Formula & Symmetry & Case & Theory & Remark & Result \\
\hline
C5H5BrClN & Pca21, orthorhombic & at 0.5 GPa & r²SCAN+D3(BJ) & doubtful & hole mass (harmonic mean over directions) 3.982 m_e \\
MgZnLa2In2 & Immm, orthorhombic & - & r2SCAN & - & bulk modulus 48 GPa \\